Formula; Symmetry; Method; Remark; σ/τ (undoped, 300 K) [×10¹⁸ per Ω m s]; σ/τ (undoped, 600 K) [×10¹⁸ per Ω m s]; σ/τ (undoped, 900 K) [×10¹⁸ per Ω m s]
HoNiBi; F-43m; r²SCAN + spin-orbit coupling; The undoped crystal's own electrons and holes change the coefficient by 10 μV/K or more up to 10¹⁸ per cm³ at 300 K, up to 10¹⁹ at 600 K and up to 10²⁰ at 900 K, and the second set's often at heavier doping and lower temperature too. Those values, of which some even have their sign reversed, hang on the gap, and on giving electrons and holes the same relaxation time. In the DFT code and without spin-orbit coupling, HSE06 gives these bands a gap of 0.30 eV; 0.042; 1.1; 4.0